Computed values

compound, symmetry, case, method, remark, formation energy [eV]
rock-salt HfN, Fm-3m, "neutral N vacancy, 32-site supercell, μ_N at the N-rich limit", r2SCAN, doubtful, 3.22